compound, symmetry, system, functional, remark, result
triclinic Cd2SiGePAs3, "P1, triclinic", -, PBEsol, -, mean electron mass 0.04 electron masses
monoclinic Sc3SbS3, "Cm, monoclinic", -, HSE06, -, computed band gap 1.6 eV
LaFe2Ge2, I4/mmm, -, GAM, -, density of states within about 0.2 eV of the Fermi level 0.929 states/eV per atom
monoclinic HgZn2Se3, "C2, monoclinic", -, PBEsol, -, volume 22 Å³ per atom
trigonal Cd2OS, "P3m1, trigonal", under 1.5 GPa pressure, PBEsol, without LO-TO splitting, top optical phonon 421 cm⁻¹
tetragonal CuAl3P2S2, "P-4m2, tetragonal", -, PBEsol, doubtful, mean electron mass 0.40 electron masses
trigonal Ir2CuAl6, "P-3m1, trigonal", -, optB88-vdW, -, volume 17 Å³ per atom
cubic Rb2AuCl, "Fm-3m, cubic", -, HSEsol, -, computed smallest direct gap 4.067 eV; shear modulus (Hill average) 8.50 GPa; Young's modulus (Hill average) 21.77 GPa; elastic constant C11 34.70 GPa; elastic constant C12 7.39 GPa; elastic constant C44 6.13 GPa
hexagonal BaAu2Cu3, "P6/mmm, hexagonal", -, PET-OMat-S (machine-learned potential), -, elastic constant C44 31.65 GPa; Poisson's ratio (Hill average) 0.337; longitudinal speed of sound in a polycrystal 3.390 km/s; transverse speed of sound in a polycrystal 1.682 km/s; elastic Debye temperature 208.3 K
MgZn2O3, I-4m2, -1% biaxial strain in the (001) plane, PBEsol+U, -, volume 11 Å³ per atom
monoclinic ZrTa2W3, "P2/m, monoclinic", at the lattice parameters of TiTa2W3, r2SCAN+SOC, -, density of states within about 0.2 eV of the Fermi level 0.923 states/eV per atom
tetragonal AgIn2AsS2, "I-4m2, tetragonal", under 2 GPa pressure, HSE06, -, change in volume -3.253 %
tetragonal BaSr2La, "P4/mmm, tetragonal", -, MS1, -, volume 54 Å³ per atom
trigonal Ti2Mo2S5Te3, "P3m1, trigonal", uniaxial strain ε = +1.5% along [1-100], HSE06+D3(BJ), -, volume 20 Å³ per atom
cubic Ge5SiN8, "F-43m, cubic", -, MN15-L, -, mean electron mass 0.30 electron masses
monoclinic YScAu4, "C2/m, monoclinic", -, vdW-DF-cx, -, energy of formation -0.9 eV per atom